First-principles data

c-boron nitride, C–vacancy complex (CN–VB), charge -1, spin 1/2, about Cs symmetry, nucleus: B with 4 N at 1.52 to 1.59 Å, 1.52 Å from the atom with the most spin, mean of 2 alike, the lower in isotropic coupling's size of 2 such / r2SCAN on HSE06 geometries (remark: in a test radical the isotropic part was over 25% off the all-electron value) / isotropic ¹¹B hyperfine coupling constant: -13.2 MHz / A_dip(¹¹B) (A∥ = A_iso + 2A_dip): 2.37 MHz